TiN(001)/a-HfO2/TiN(001) stack with 5.2 excess O nm⁻² and an interstitial H, 6.1 Å off the electrode's outermost plane at interface 1, located in a-HfO2, 8.6×10¹³ per cm² | HSE06 (remark: one site in one model; includes a wider rearrangement of the stack; only one void was searched; not checked against measurements) | formation energy at the Fermi energy of the electrode, using the H2 molecule as the chemical potential reference: -0.42 eV
O-vacancy defect in a sandwich of W(110), amorphous HfO2 and W(110), 1.3 Å from the outermost atomic plane of the electrode at interface 2, coordinated by 1 Hf and 3 W, 8.8×10¹³ cm⁻² | PBEsol (remark: one site in one model; not checked against measurements) | formation energy at the Fermi energy of the electrode, using the O2 molecule as the chemical potential reference: 4.12 eV | gettering energy of this site's O into interior interstitial sites of the electrode (negative = favorable): 4.03 eV | energy to move O from this site to the nearer interface (negative if favorable): -0.58 eV
interstitial O in a stack of monoclinic HfO2(010) between Mo(110) electrodes with 5.6 more O per nm², inside the monoclinic HfO2 film, 6.4 Å off the outer plane of electrode atoms at interface no. 1, 9.4×10¹³ defects per square centimeter | r²SCAN (remark: one site in one model; the defect moves or rebonds away from this site; includes a wider rearrangement of the stack; a lone defect's would differ; only one void was searched; not checked against measurements) | formation energy at the Fermi energy of the electrode, using the O2 molecule as the chemical potential reference: -2.15 eV
interstitial N in a stack of monoclinic ZrO2(010) sandwiched between TiN(001) electrodes, 2.0 angstrom from the electrode's outer atomic plane at interface no. 1, 9.2×10¹³ per square centimetre | LAK (remark: one site in one model; the defect moves or rebonds away from this site; not checked against measurements) | formation energy at the Fermi energy of the electrode, using the N2 molecule as the chemical potential reference: -2.71 eV
oxygen vacancy in TaN(001)/a-SiO2/TaN(001) stack with 4.0 extra O atoms per nm², N = 8.0×10¹³ cm⁻², a-SiO2 site coordinated to 2 Si, 7.6 Å from the electrode's outermost plane at interface 1 | r²SCAN (remark: one site in one model; not checked against measurements) | formation energy at the Fermi energy of the electrode, using the O2 molecule as the chemical potential reference: 6.10 eV | energy to move O from this site to the nearer interface (negative if favorable): 2.40 eV
oxygen interstitial in an amorphous Al2O3 capacitor stack with Mo(110) electrodes, 8.8 Å off the electrode's outermost plane at interface 1, located in a-Al2O3, 8.9×10¹³ per cm² | LAK (remark: one site in one model; includes another atom's leaving its site; includes a wider rearrangement of the stack; a lone defect's would differ; only one void was searched; not checked against measurements) | formation energy at the Fermi energy of the electrode, using the O2 molecule as the chemical potential reference: -3.98 eV
a Ti vacancy in a stack of orthorhombic Hf0.5Zr0.5O2 between TiN(111) electrodes with 5.6 more O per nm², in the electrode's outer plane at interface 1, at a site bonded to 3 N + 3 O, 6.3×10¹³ per cm² | r²SCAN (remark: one site in one model; not checked against measurements) | formation energy at the electrode's Fermi level (against hcp Ti): 1.34 eV
W vacancy in a stack of orthorhombic Hf0.5Zr0.5O2 between W(001) electrodes with 6.0 more O per nm², in the interfacial atomic layer of the electrode at interface 1, 2 O and 6 W nearest neighbours, areal density 7.5×10¹³ cm⁻² | PBEsol (remark: one site in one model; includes another atom's leaving its site; includes a wider rearrangement of the stack; not checked against measurements) | formation energy at the electrode's Fermi level (against bcc W): 1.47 eV
O vacancy in a stack of amorphous HfO2 sandwiched between Ti3AlC(001) electrodes, N = 7.2×10¹³ cm⁻², a-HfO2 site coordinated to 4 Hf, 9.2 Å from the electrode's outermost plane at interface 1 | HSE06 (remark: one site in one model; includes a false magnetism of the electrode; not checked against measurements) | formation energy at the Fermi energy of the electrode, using the O2 molecule as the chemical potential reference: 6.30 eV | gettering energy of this site's O into interior interstitial sites of the electrode (negative = favorable): 2.08 eV | reaction energy for O scavenging from this site by an existing C vacancy in the electrode (negative = exothermic): 0.72 eV | energy to move O from this site to the nearer interface (negative if favorable): 1.58 eV
La_Ta in the TaN(001)/a-Al2O3/TaN(001) stack with 4.8 excess O per nm², 0.8 Å from the outermost atomic plane of the electrode at interface 1, coordinated by 5 N and 1 O, 8.0×10¹³ cm⁻² | PBEsol (remark: one site in one model; includes a wider rearrangement of the stack; not checked against measurements) | formation energy at the electrode's Fermi level (against double hcp La and bcc Ta): -1.32 eV
Al replacing Si in the Mo(110) / a-SiO2 / Mo(110) stack with 1.8 O atoms per nm² in excess, N = 8.9×10¹³ cm⁻², a-SiO2 site coordinated to 4 O, 6.6 Å from the electrode's outermost plane at interface 1 | LAK (remark: one site in one model; includes a wider rearrangement of the stack; a lone defect's would differ; not checked against measurements) | formation energy at the electrode's Fermi level (against fcc Al and Si): -0.82 eV
oxygen interstitial in an amorphous HfO2 capacitor stack with Ru(0001) electrodes, 2.2 angstrom from the electrode's outer atomic plane at interface no. 1, 10.5×10¹³ per square centimetre | PBEsol (remark: one site in one model; includes a wider rearrangement of the stack; not checked against measurements) | formation energy at the Fermi energy of the electrode, using the O2 molecule as the chemical potential reference: -3.62 eV
substitutional O at the N site in an amorphous Ta2O5 stack between TiN(001) electrodes, in the interfacial atomic layer of the electrode at interface 1, 1 Ta and 5 Ti nearest neighbours, areal density 8.6×10¹³ cm⁻² | HSE06 (remark: one site in one model; not checked against measurements) | formation energy at the Fermi energy of the electrode, using O2 and N2 molecules as chemical potential references: -1.66 eV
F on O's site in a stack of amorphous HfO2 and amorphous SiO2 between TiN(001) electrodes with 1.7 more O per nm², 11.0 Å from the electrode's outer plane at interface 1 (with the amorphous HfO2) and 1.2 Å from the boundary between the oxides, in the amorphous HfO2, at a site bonded to 3 Hf, 8.6×10¹³ per cm² | HSE06 (remark: one site in one model; includes a wider rearrangement of the stack; a lone defect's would differ; not checked against measurements) | formation energy at the Fermi energy of the electrode, using F2 and O2 molecules as chemical potential references: 0.97 eV